HSE06 predicts that Mn3TeO6 (space group R-3) (temperature: 300) (remark: without scattering by spins) has a κ_L along the highest-κ_L direction (BTE, HSE06, 300 K) of 3.41 W/m-K, an isotopically pure mean κ_L at room temperature (HSE06, BTE) of 3.33 W/m-K, a lattice thermal conductivity along the a axis at room temperature from the Boltzmann transport equation with HSE06 of 3.41 W/m-K, a lattice thermal conductivity along the b axis at room temperature from the Boltzmann transport equation with HSE06 of 3.41 W/m-K and a lattice thermal cond. κ_latt ∥ c (T = 300 K, HSE06, Boltzmann eq.) of 3.15 W/m-K.
HSE06 gives TlYSe4 (space group P4/nbm) a κ_L along the highest-κ_L direction (BTE, HSE06, 300 K) of 1.41 W/m-K.